First-principles data

With non-spin-polarized r2SCAN+rVV10//rev-vdW-DF2 in VASP, we obtain for the reaction Ti(CH3)2(Cp)* → Ti(CH3)(Cp)* + CH3* on C54-TiSi2(131) (remark: the same calculation in rev-vdW-DF2 missed its lab check; these minima needn't be the lowest) a forward barrier from the local minimum just before the transition state of 0.038 eV and a reverse barrier from the local minimum just after the transition state of 0.176 eV. With non-spin-polarized r2SCAN+rVV10//rev-vdW-DF2, we obtain for the elementary step CH$_{2}$NC(CH$_{3}$)NCH* → CHNC(CH$_{3}$)NCH* + H* on the RuAl(110) surface (remark: the same calculation in rev-vdW-DF2 missed its lab check; these minima needn't be the lowest) a forward barrier from the local minimum just before the transition state of 0.129 eV and a reverse barrier from the local minimum just after the transition state of 0.657 eV. With non-spin-polarized r2SCAN+rVV10//rev-vdW-DF2, we obtain for the elementary step CH$_{2}$CNH* → CH$_{2}$CN* + H* on the CoSi$_{2}$(110) surface (remark: the same calculation in rev-vdW-DF2 missed its lab check; these minima needn't be the lowest) a forward barrier from the local minimum just before the transition state of 1.343 eV and a reverse barrier from the local minimum just after the transition state of 0.272 eV.